First-principles data

With optB88-vdW//rev-vdW-DF2, we obtain for the reaction Ru(acac)* → Ru(CH3C(O)CHC(CH2)O)* + H* on Ru(0001) (acac: acetylacetonate) (remark: the same calculation in rev-vdW-DF2 missed its lab check) an activation barrier from the adsorbed reactant of 0.43 eV.

With RPBE//rev-vdW-DF2, we obtain for AlF_ads → Al_ads + F_ads on the (111) surface of iridium an activation barrier from the adsorbed reactant of 2.73 eV and an energy of the transition state relative to the gas-phase reactant of -0.28 eV.